| Compound | Symmetry | Functional | Vzz(Cl) [10²¹ V/m²] | EFG asymmetry parameter η at Cl | ³⁵Cl nuclear quadrupole resonance frequency [MHz] | ³⁵Cl quadrupolar coupling constant CQ [MHz] |
|---|---|---|---|---|---|---|
| HgCl4 | I4/m | r²SCAN+rVV10 | 32.42 | 0.19 | 32.22 | 64.05 |
| aluminum oxide chloride | Pmmn | DFT-r2SCAN | -9.66 | 0.18 | 9.59 | 19.08 |
| monoclinic KClO3 | P21/m | DFT-r2SCAN | -27.81 | 0.01 | 27.47 | 54.93 |
| NOClF4 | I4cm | r²SCAN+D4 | -75.94 | 0.02 | 75.01 | 150.01 |
| PdHgCl6 | P-31c | r²SCAN+rVV10 | 27.35 | 0.51 | 28.17 | 54.03 |
| caesium dichloroiodide | R-3m | DFT-r2SCAN | 22.16 | 0.00 | 21.89 | 43.77 |
| P4N4Cl8 | I-42m | r²SCAN+D4 | 28.82 | 0.07 | 28.49 | 56.94 |
| mixed-valence perovskite AuCsCl3 | - | DFT-r2SCAN | 26.88 | 0.06 | 26.57 | 53.10 |
| arsenic(V) chloride | Pmmn | DFT-r2SCAN | 35.84 | 0.23 | 35.72 | 70.81 |
| gold monochloride | I41/amd | DFT-r2SCAN | -19.43 | 0.28 | 19.43 | 38.37 |
| AuBrCl2 | C2/m | DFT-r2SCAN | 33.64 | 0.09 | 33.27 | 66.45 |
| IBrCl | P21/c | DFT-r2SCAN | 35.26 | 0.10 | 34.88 | 69.65 |